Calculated properties

We ran ωB97M-V/C-PCM//B3LYP-D4 on the aqueous cleavage of the In-P bond of In(OH)2(H2O)-PH2 (a cluster model of InP) by OH⁻ (4 further explicit waters, etchant at 1 mol/L, hydrolysis) (remark: this method missed its lab check; includes the metal's uptake of water; the metal may hold too few waters) and found that its relative Gibbs energy of the pre-reactive complex (25 °C, separated reactants as zero) is -62.0 kJ/mol, its Gibbs energy of TS-1 relative to the free reactants, In-P breaks, at 25 °C is 40.6 kJ/mol, its ΔG_INT relative to infinitely separated reactants (bond cleaved, no new group besides water bound to the metal), 25 °C is 35.8 kJ/mol, its G_rel of the 2nd TS (H transfer, 25 °C, reference: reactants at infinite separation) is 41.3 kJ/mol and its Gibbs energy ΔG of the post-reactive complex relative to the reactants at infinite separation (25 °C) is -22.5 kJ/mol.
When Sn(NMe2)4 adsorbed on fluorinated rutile TiO2(110), with 5.2 terminal F and 5.2 bridging F per nm² (adsorbed without dissociation, 0.87/nm²) is calculated with r2SCAN+rVV10 (remark: the gap nearly closes, so it's sensitive to the cell and method; the surface is metastable, as it has a lower form), the energy cost of deforming the surface to its adsorbed geometry is 2.65 eV, the deformation energy of the adsorbate is 2.31 eV, the interaction energy of adsorbate and substrate frozen in their adsorbed geometries is -6.64 eV and the adsorption energy contribution from nonlocal vdW correlation is -0.88 eV.
When an O atom (bonded to 2 In and 2 Zn; 2.77 Å from the defect) at an O vacancy with one H 2.3 Å away (charge -1; as H on metal; the missing O was bonded to 1 In and 2 Zn; the metals nearest to the vacant site are Zn at 1.5 Å, Zn at 1.6 Å, In at 1.8 Å, In at 3.0 Å and In at 3.7 Å) in non-crystalline In-Zn oxide of metal composition In:Zn = 5:1 is calculated with r²SCAN (remark: such values missed their lab check; a learned potential made the glass; it may ionize in a larger cell; metals trap two of the electrons, and in HSE06 such forms are almost never as stable as charge +1; the sign means little, as η is near 1), the electric quadrupole coupling constant C_Q of the O-17 nucleus is -2.69 MHz and the electric field gradient asymmetry parameter is 0.96.
We ran r2SCAN+rVV10 on W-site-doped 2H-WS₂ (P63/mmc) with an atomic ratio V/(W + V) of 3.12% (5.7×10²⁰ cm⁻³) (bulk layered phase, periodic dopants (q = 0), cell fixed to the undoped r2SCAN+rVV10 lattice) (remark: not checked against measurements) and found that its mean stress-free linear lattice strain is -0.180 %, its c-axis strain εc for an unconstrained cell is -0.717 %, its relative change in lattice parameter perpendicular to c at zero stress is 0.088 %, its linear lattice dilation per unit dopant density is -3.14 Å^3 and its theoretical strain-only band gap change ΔEg on doping is -0.038 eV.
We ran optB88-vdW on rev-vdW-DF2 geometries on an ordered monolayer of the alcohol C8H18O (R-OH → RO* + H*, R = octyl, H* on a surface anion) on adsorbate-free rutile-type SnO₂(110) (areal density 3.11 nm⁻², 2-molecule supercell) (remark: not checked against measurements; sensitive to the slab's thickness) and found that its energy of reaction per attached molecule starting from the unfunctionalised substrate and the gas (negative if downhill) is -2.59 eV.
We ran r²SCAN on a vacancy–C defect pair (V(Si)–C(Si)) in zinc-blende Si₀.₅Ge₀.₅ (an ordered alloy, charge -1, Cs symmetry, atom: the defect's C, with 4 Ge as neighbours) (remark: the ground state's spin is unsure; a nearby empty level may soften the modes too much; the cell may be too small) and found that its highest single-atom vibrational wavenumber with all other atoms frozen is 507 cm-1, its Einstein wavenumber along the intermediate principal axis (all other atoms fixed) is 504 cm-1 and its lowest principal Einstein frequency of the atom with the rest of the lattice held fixed is 485 cm-1.
When an In dangling-bond defect (two In–P back bonds, one In–O) in the interfacial region of Al₂O₃ on In-terminated InP(001) (0.4 Å into the InP from interface 2, the lower cation-terminated (001) face of InP against Al2O3, total charge 0, reaction: In• + NH3 → In-NH2 + H) is calculated with LC-ωPBE (remark: one path at one site in one model; the released atom ends up bonded, not free; not checked against measurements), the apparent activation energy relative to the separated neutral dangling bond and gas-phase NH₃ is 1.45 eV and the energy change from the isolated neutral dangling bond and gaseous NH₃ to the final state is 0.49 eV.
When cleavage on the (10-10) plane of rhombohedral NbLiO₃ (#161) (isotypic with LiNbO₃, fracture between layers 1.13 Å apart, O exposed on both fracture faces) is calculated with r2SCAN+rVV10 on r2SCAN geometries (remark: not checked against measurements; a lower magnetic state may have been missed; a lower structure may be missing; may depend on the slab's thickness), the ideal work of separation to form two surfaces relaxed with (1×1) periodicity is 2.81 J m⁻².
When O interstitial in amorphous In-Ga-O (In:Ga = 1:5) (at a site where it rests at charge 0 as a peroxide ion, with O bonded to Ga at 1.86 Å, Ga at 2.35 Å, and O bonded to Ga at 2.04 Å, Ga at 2.19 Å, In at 2.32 Å) is calculated with HSE06 (relaxed in HSE06) (remark: a learned potential made the glass; not checked against measurements, and a related check on crystals missed; one site in one model; includes a lasting rearrangement of the glass), the (0/-) charge transition level below the CBM is 0.95 eV, the (-/2-) charge transition level below the CBM is 1.86 eV, the (0/2-) charge transition level above the VBM is 1.92 eV, the (0/-) charge transition level above the VBM is 2.38 eV and the (-/2-) charge transition level above the VBM is 1.46 eV.
We ran CCSD(T) with measured sublimation enthalpies and rev-vdW-DF2's formation energy of the solid on the net deposition reaction 3 MoI₄(gas) + 13 SiCl₄(gas) + 8 H₂(gas) = Mo₃Si(solid) + 12 SiCl₃I(gas) + 16 HCl(gas) and found that its enthalpy of reaction at 298 K is 4.08 eV.
When interstitial C (Cᵢ) diffusion in zinc-blende InP (path: the lowest for long-range travel, charge 0) is calculated with PBEsol (remark: a change of spin could lower the barrier; the same calculation in r2SCAN missed its lab check), the activation volume for migration (positive when the barrier increases with pressure) is -0.7 Å^3, the lowest slope of migration energy vs. tensile biaxial strain in the (001) plane among hop orientations is -32 meV/%, the biaxial strain sensitivity of the activation energy for migration, (001) plane, tension positive, signed maximum over orientations is 72 meV/%, the lowest (signed) strain coefficient of the migration energy among orientations, under uniaxial tension along [110] is -45 meV/% and the maximum strain derivative of the migration barrier over orientations, uniaxial stress along [110] (tensile strain positive) is 36 meV/%.
When SiMe3Cl adsorbed on fluorinated bixbyite Y2O3(111), with 9.3 F per nm² (coverage 0.52 per nm², reacted: split into SiC3H9 (on O) and Cl (on Y), 1 Si-Cl bond opened) is calculated with rev-vdW-DF2//r2SCAN+rVV10 (remark: not checked against measurements; one of several forms of this termination; other products may be lower), the reactive chemisorption energy, gas-phase reference (negative = exothermic) is -1.57 eV.
We ran optB86b-vdW on bilayer of CdI₂-type ZnBr₂ on ZrS₂ with parallel layers in AbC/AbC stacking (stacking listed bottom to top, anions in uppercase, layers strained to a common in-plane lattice constant) (remark: not checked against measurements; sensitive to the choice of valence shells) and found that its vertical distance between the nearest atomic planes of adjacent layers is 3.092 angstrom.
When the oxygen vacancy near the interface between a HfO₂/SiO₂ stack and Si₀.₇₅Ge₀.₂₅(001) strained to the silicon lattice (0.7 Å into the amorphous SiO2 from interface 1, the upper (001) face of Si0.75Ge0.25 against SiO2, total charge 0, reaction: Si-Si + HF → Si-F + H-Si) is calculated with RPBE (remark: one path at one site in one model; not checked against measurements), the initial-state energy relative to the isolated neutral site and gas-phase HF is 0.14 eV and the relative energy of the transition state (zero: separated neutral site and HF gas molecule) is 1.29 eV.
When a silicon monovacancy near the interface of Si₄O₅N₂ with the (001) face of silicon (d = 7.7 Å into Si from interface 1, 4 bonded Si neighbours) is calculated with r²SCAN (remark: one site in one model; a broken-symmetry spin state; the same calculation in HSE06 missed its lab check), the effective correlation energy U for defect charge q = -1 is 0.31 eV.
When a B–As defect pair (B(Ga)–As(N)) in wurtzite GaN (#186) (charge +2, C1 symmetry, local vibrational mode: the 4th highest of 8, mostly of atoms other than the defect's B, in a phonon gap) is calculated with r²SCAN, the normalized kinetic energy distribution (KED) weight in the mode for a neighboring N atom 1.55 Å away from the defect's B is 0.40, the normalized kinetic energy distribution (KED) weight in the mode for a neighboring N atom 1.53 Å away from the defect's B is 0.29, the normalized kinetic energy distribution (KED) weight in the mode for a neighboring N atom 1.54 Å away from the defect's B is 0.19 and the KE(defect B)/KE(mode) is 0.02.
We ran rev-vdW-DF2 on solid Fe(C14H15)(C5Me5) (C14H15 has SMILES Cc1c2c(c(C)[c-]3cccc13)CCC2) (molecular solid crystallizing in P-1, primitive cell containing 2 formula units) (remark: this method missed its lab check on differences between like compounds; melting and decomposition are ignored; this method overstates metal-organics' vapor pressures, on average over tenfold; this functional's sublimation energies depend on the pseudopotentials) and found that its base-10 logarithm of the vapor pressure in Pa at 25 °C is -5.8, its base-10 logarithm of the vapor pressure in Pa at 125 °C is 0.1, its base-10 logarithm of the vapor pressure in Pa at 175 °C is 2.0, its base-10 logarithm of the vapor pressure in Pa at 225 °C is 3.5 and its subl. temp. (VP = 1 mmHg) is 453 K.
When a recoiling O atom in InGaZnO4 (layered, Ga/Zn-ordered structure, axes b < a < c, bonded to 1 Ga and 3 In, 182-atom cell at 0 K, kicked about 3° off [-100], 28° from pointing at a bonded neighbour, on a line that passes 1.1 Å from the In atom 2.0 Å ahead, one trajectory after a recoil of 22.6 eV) is calculated with r2SCAN molecular dynamics, the final displacement of the primary knock-on atom is 2.0 angstrom.
When the band of the symmetric Ir-O stretch of OH bonded to two Ir (one mode per cell) at the reacting site after the step H2O → OH* + H* (H2O dissociates at a bond to H) on Ir(111) (clean) (cell area 1.0 nm²) is calculated with rev-vdW-DF2 (remark: not checked against measurements; the product may have lower forms), the out-of-plane IR intensity per cell is 4.5 km/mol.
When a Si atom (bonded to 3 O at 1.62 to 1.63 Å and 1 Si at 2.37 Å; 1.2 Å from the defect's centre; 5.2 Å into the amorphous SiO2 from the interface) at an O vacancy (charge 0; 5.7 Å into the amorphous SiO2 from the interface) in a stack of SiO₂ on InGaZnO₄ (both amorphous, model 2) is calculated with HSE06 ΔSCF (remark: atoms' shifts narrowly missed their lab check; one small model of the interface; the frozen core made Si's shifts 12% too large in test molecules), the Si 2p chemical shift relative to the same atom in the absence of the defect is -0.66 eV.
When the band of the antisymmetric N-H stretch of NH2 bonded to two Hf (2 modes per cell) at the reacting site before the step N-H* + MoO2Cl2 → N-MoO2Cl* + HCl on aminated monoclinic HfO₂(001) with 3.8 bridging NH₂ and 3.8 bridging OH per nm² (cell area 1.1 nm²) is calculated with r2SCAN+rVV10 (remark: not checked against measurements), the out-of-plane IR intensity per cell is 2.5 km/mol.
When the reaction Ga-N-H* + SiH2Cl2 → Ga-N-SiH2Cl* + HCl (next cycle's ligand exchange; following N-H* + GaMe3 → N-GaMe2* + CH4 and then N-GaMe2* + NH3 → N-GaMe(NH2)* + CH4 and then N-GaMe(NH2)* + NH3 → N-Ga(NH2)2* + CH4; the grafted Ga is bonded to one N and one NH2 of the surface) on β-Si₃N₄(0001) (NH₂: 6.0/nm², NH: 6.0/nm²) (1.50 nm² supercell) is calculated with HSE06-D3(BJ)//r2SCAN+rVV10 (remark: not checked against measurements), the energy change on reactant adsorption (adsorbed minus separated) is -1.48 eV, the ΔE_rxn (separated reactants → separated products) is -0.15 eV, the E(separated products) − E(separated reactants) at the best site found is -0.22 eV, the net energy change for adsorption plus surface reaction, starting from separated reactants and excluding product desorption is -1.31 eV and the energy change on desorption of the product molecule (adsorbed → gas) is 1.16 eV.
When Co substituting for Sc at the Σ3 (112)[1-10] symmetric tilt grain boundary of L1₂ Al₃Sc (solute coverage 1.22 atoms/nm²) is calculated with PBEsol (remark: the functionals differ on the solute's moment), the Co dopant magnetic moment is 0.00 Bohr magnetons.
When wurtzite GaN with Li on 4.17% of the cation sites and Ta on 4.17% of the cation sites (stress-free, one quasi-random Ga44Li2Ta2N48 cell, single domain) is calculated with r2SCAN+rVV10 (remark: not checked against measurements), the elastic tensor component C11 is 336 GPa, the elastic tensor component C12 is 131 GPa, the elastic tensor component C13 is 98 GPa, the elastic tensor component C33 is 359 GPa and the elastic tensor component C44 is 89 GPa.
We ran r2SCAN+rVV10 on the reaction Si-O + H2S → Si-SH + H-O of one molecule with one Si-O bond in amorphous organosilicate dielectric (SiCOH) averaging 0.33 methyl groups per silicon atom (simulated as Si₃₀C₁₀O₅₅H₃₀) (with the unreacted molecule near a typical 1.62 Å bond between the Si to be attacked (4 O neighbors) and the leaving O (2 Si neighbors, bond angle 136°)) (remark: the glass is a bond-switching model) and found that its distance of the departing oxygen atom from the attacked silicon atom is 1.62 angstrom, its r(Si_attacked–S_molecule) is 6.13 angstrom, its S(molecule)–H(transferred) distance is 1.34 angstrom and its separation between the departing oxygen and the hydrogen being transferred is 6.49 angstrom.
When an O atom (bonded to 3 Ga; 2.92 Å from the defect) at an O vacancy holding one H (charge -1; as H on metal; the missing O was bonded to 2 In and 2 Ga; nearest metals In at 1.9 Å, Ga at 1.9 Å, Ga at 2.1 Å, In at 2.6 Å and Ga at 3.5 Å) in amorphous In-Ga oxide (In:Ga = 2:1) is calculated with r²SCAN (remark: not checked against measurements; a learned potential made the glass; metals trap two of the electrons, and in HSE06 such forms are almost never as stable as charge +1; without the cell's charged background, about 0.2 eV higher per unit of positive charge; with the core hole its sign may differ), the O 1s BE shift (initial state only) vs. mean O BE of the defect-free film is 0.79 eV and the initial-state chemical shift of the O 1s XPS binding energy from the same atom's defect-free value is -0.11 eV.
When an O atom (bonded to 1 In, 1 Ga and 2 Zn; to 1 Ga and 2 Zn without the defect; 2.78 Å from the defect) at an O vacancy (charge +2; the missing O was bonded to 2 In, 1 Ga and 1 Zn; nearest metals Ga at 2.1 Å, Zn at 2.4 Å, In at 2.4 Å, In at 2.7 Å and Ga at 3.0 Å) in amorphous phase of In-Ga-Zn-O with 2:1:2 cation stoichiometry is calculated with LAK on r2SCAN geometries (remark: such values missed their lab check; a learned potential made the glass; includes a lasting rearrangement of the glass), the electric quadrupole coupling constant C_Q of the O-17 nucleus is 2.83 MHz.
We ran DD-PBE0 on HSE06 geometries on a Si–Ga defect pair (Si(C)–Ga(Si)) in 4H-SiC (4H polytype, charge 0, spin 1/2, on the hexagonal site of Si and the quasi-cubic site of C, about Cs symmetry, nucleus: C with 3 Si at 1.85 to 1.86 Å and 1 Ga at 1.95 Å, 3.28 Å from the atom with the most spin) and found that its carbon-13 contact hyperfine coupling is 5.02 MHz, its ¹³C anisotropic hyperfine parameter b (A∥ = a + 2b) is 4.56 MHz and its spin density integrated over the atom's Voronoi cell is 0.040 electrons.
When an O atom (bonded to 2 In, 1 Ga and 1 Zn; 2.83 Å from the defect) at interstitial H (charge -1; as a hydroxyl; nearest metals In at 2.6 Å, Zn at 2.6 Å, In at 2.7 Å, Ga at 2.8 Å and Ga at 3.0 Å) in amorphous phase of In-Ga-Zn-O with 3:2:1 cation stoichiometry is calculated with HSE06 on r2SCAN geometries (remark: such values missed their lab check; a learned potential made the glass; it may ionize in a larger cell; metals trap two of the electrons, and in HSE06 such forms are almost never as stable as charge +1), the electric quadrupole coupling constant C_Q of the O-17 nucleus is -2.31 MHz.
When the first transition state in the aqueous cleavage of the Si-H bond of SiH(OH)2-H by F⁻ (3 further explicit waters, etchant at 1 mol/L, associative path; at this point: Si-F forms) is calculated with B3LYP-D4/C-PCM, the Si-H bond distance (bond to the leaving group) is 1.472 angstrom, the imaginary frequency (absolute value) is 46 cm-1, the Si-F distance (forming bond) is 2.546 angstrom and the forming bond–leaving group bond angle is 73 deg.
We ran spin-polarized r2SCAN+rVV10 on geometries relaxed without spin on a shorted capacitor of tetragonal (P4mm) PbZr0.5Ti0.5O3 (001) between LaO-ended LaNiO3(001) electrodes (17 cation planes thick, ending in (Zr,Ti)O2, ordered alloy, cubic perovskite LaNiO3 strained to fit the film, abrupt single-domain model) (remark: the same calculation in HSE06 missed its lab check; the electrode is strained by up to 5.1%; sensitive to spin; carriers spilled into the film in r2SCAN+rVV10, so barriers and fields reflect a pinned band edge, not the interface) and found that its electron SBH at the interface on the tail side of the polarization vector is 1.86 eV, its electron injection barrier at the electrode to which the polarization points is -0.10 eV, its hole Schottky barrier height with polarization pointing away from the interface is 0.98 eV and its hole SBH at the interface on the head side of the polarization vector is 2.94 eV.
When Bi on W's site in amorphous W2C (mean over sites) is calculated with PBEsol on r2SCAN geometries (remark: not checked against measurements; a learned potential made the glass; some hops don't start from their lowest state; only 2 sites gave a value; sites were chosen for an easy hop of the host's atom), the energy barrier for hopping into an adjacent W vacancy is 0.19 eV.